Computed values

r²SCAN+rVV10 run on α-cristobalite SiO2(101) with 4.9 single silanols per nm², band of the O-H stretch of weakly hydrogen-bonded OH bonded to Si (the higher in wavenumber of 2 such; 2 modes per cell) at the reacting site before the step O-SiMe3* + ZrCl4 → O-ZrCl3* + SiMe3Cl (earlier: SiMe3(NMe2) binds at O-H and loses NMe2 as HNMe2), 1.6 nm² cell finished: mean length of the bonds involved in the stretch = 0.965 angstrom, longitudinal interatomic force constant (Cartesian IFC) of the bond = 48.6 eV/Å², dHB(H···O) = 2.42 angstrom
PBEsol run on pristine Si(100) in the p(2×2) asymmetric-dimer structure, band of the Si-N stretch of N bonded to two C, Hf and Si (one mode per cell) at the reacting site after the step HfCp(NMe2)3 → Hf(C5H5)(NMe2)2* + NMe2*, simulation cell of 1.2 nm² (remark: the product may have lower forms) finished: mean length of the bonds involved in the stretch = 1.875 angstrom